* triclinic MgTaF6 [No. 2]: r²SCAN B/G ratio 0.62, longitudinal speed of sound 3.36 km s⁻¹, shear sound velocity 2.40 km s⁻¹, Debye velocity 2.60 km s⁻¹, θ_Debye 321 K, lower limit of lattice thermal conductivity 0.78 W/mK
* monoclinic C2H7O8PSr [No. 14]: r2SCAN+rVV10 shifted to the HSE06 gap n(0) 1.60, high-frequency dielectric constant 2.57, refractive index at 589 nm 1.61, long-wavelength birefringence 0.068, optical anisotropy Δn (589 nm) 0.070, Abbe number (νd) 69
* monoclinic SrGa2P2 [No. 10]: r²SCAN single-crystal elastic constant C46 6.5 GPa
* tetragonal YAu4Zn2 [No. 139]: r²SCAN N(EF) 0.41 per eV per atom
* rhombohedral Rb4Y3USe8 [No. 166]: r2SCAN+rVV10 effective density of states in the valence band at 300 K 7.9e+19 cm⁻³, ΔE to next VB (same spin) 0.00 eV, energy separation between the spin-up and spin-down valence-band maxima 2.08 eV
* tetragonal Zr2FePd9 [No. 123]: r²SCAN bulk modulus K 185 GPa
* C19H25NO8 [P1]: r2SCAN+rVV10 single-crystal elastic constant C24 -5.5 GPa, single-crystal elastic constant C25 -0.4 GPa, single-crystal elastic constant C26 0.9 GPa, single-crystal elastic constant C34 -7.6 GPa, single-crystal elastic constant C35 2.8 GPa, single-crystal elastic constant C36 -2.0 GPa
* monoclinic Na3YTi2Te6 [No. 12]: r2SCAN+rVV10 magnetic moment on the titanium atom 0.94 μB